Compound	Symmetry	Theory	Result
Ca4PdZn3	Pmm2	DFT-r2SCAN	Ca-3d N(EF) per eV per Ca atom 0.62; Pd-4d N(EF) per eV per Pd atom 0.11; Zn-3d N(EF) per eV per Zn atom 0.006
tetragonal Co2Fe6N	I4/mmm	DFT-r2SCAN	Fe-3d N(EF) per eV per Fe atom 0.39; Co-3d N(EF) per eV per Co atom 0.20; N-2p N(EF) per eV per N atom 0.27
orthorhombic SnCo5Sc12	Immm	DFT-r2SCAN	Sc-3d N(EF) per eV per Sc atom 0.53; Co-3d N(EF) per eV per Co atom 0.32; Sn-5s N(EF) per eV per Sn atom 0.009; Sn-5p N(EF) per eV per Sn atom 0.10
cubic Ni6Y3Ge2	Im-3m	DFT-r2SCAN	Y-4d N(EF) per eV per Y atom 0.20; Ni-3d N(EF) per eV per Ni atom 0.30; Ge-4s N(EF) per eV per Ge atom 0.007; Ge-4p N(EF) per eV per Ge atom 0.31
rhombohedral In2Au4MgLa	R-3m	DFT-r2SCAN	La-5d N(EF) per eV per La atom 0.74; La-4f N(EF) per eV per La atom 0.082; Au-5d N(EF) per eV per Au atom 0.071; In-5s N(EF) per eV per In atom 0.062; In-5p N(EF) per eV per In atom 0.52
orthorhombic In5Pd6Hf	Cmmm	DFT-r2SCAN	Hf-5d N(EF) per eV per Hf atom 0.71; Pd-4d N(EF) per eV per Pd atom 0.17; In-5s N(EF) per eV per In atom 0.072; In-5p N(EF) per eV per In atom 0.27
orthorhombic Zn9Au2La3	Immm	DFT-r2SCAN	La-5d N(EF) per eV per La atom 1.28; La-4f N(EF) per eV per La atom 0.11; Au-5d N(EF) per eV per Au atom 0.079; Zn-3d N(EF) per eV per Zn atom 0.010
shandite-type Tl2Ni3S2	-	DFT-r2SCAN	Ni-3d N(EF) per eV per Ni atom 0.79; Tl-6s N(EF) per eV per Tl atom 0.20; Tl-6p N(EF) per eV per Tl atom 0.15; S-3p N(EF) per eV per S atom 0.30
orthorhombic In3RhSc2YGe2	Amm2	DFT-r2SCAN	Y-4d N(EF) per eV per Y atom 0.44; Sc-3d N(EF) per eV per Sc atom 0.62; Rh-4d N(EF) per eV per Rh atom 0.21; In-5s N(EF) per eV per In atom 0.011; In-5p N(EF) per eV per In atom 0.14; Ge-4s N(EF) per eV per Ge atom 0.014
Ba3LaTi2O9	P-3m1	DFT-r2SCAN	Ba-5d N(EF) per eV per Ba atom 0.037; La-5d N(EF) per eV per La atom 0.013; La-4f N(EF) per eV per La atom 0.009; Ti-3d N(EF) per eV per Ti atom 0.007; O-2p N(EF) per eV per O atom 0.55
V2Pd8Sn	C2/m	DFT-r2SCAN	V-3d N(EF) per eV per V atom 1.75; Pd-4d N(EF) per eV per Pd atom 0.40; Sn-5s N(EF) per eV per Sn atom 0.11; Sn-5p N(EF) per eV per Sn atom 0.33
Th2Cu4GaSi3	P-4m2	DFT-r2SCAN	Th-6d N(EF) per eV per Th atom 0.35; Th-5f N(EF) per eV per Th atom 0.18; Cu-3d N(EF) per eV per Cu atom 0.092; Ga-4s N(EF) per eV per Ga atom 0.074; Ga-4p N(EF) per eV per Ga atom 0.20; Si-3p N(EF) per eV per Si atom 0.21
PdMn3N antiperovskite	-	DFT-r2SCAN	Mn-3d N(EF) per eV per Mn atom 0.43; Pd-4d N(EF) per eV per Pd atom 0.15; N-2p N(EF) per eV per N atom 0.058
Mo3Al2Ge4	C2	DFT-r2SCAN	Mo-4d N(EF) per eV per Mo atom 1.27; Al-3p N(EF) per eV per Al atom 0.11; Ge-4s N(EF) per eV per Ge atom 0.019; Ge-4p N(EF) per eV per Ge atom 0.099
cubic ZnAuNiTi	F-43m	DFT-r2SCAN	Ti-3d N(EF) per eV per Ti atom 1.52; Ni-3d N(EF) per eV per Ni atom 0.80; Au-5d N(EF) per eV per Au atom 0.16; Zn-3d N(EF) per eV per Zn atom 0.009
orthorhombic Ag3PtSr4	Pmm2	DFT-r2SCAN	Sr-4d N(EF) per eV per Sr atom 0.54; Pt-5d N(EF) per eV per Pt atom 0.13; Ag-4d N(EF) per eV per Ag atom 0.026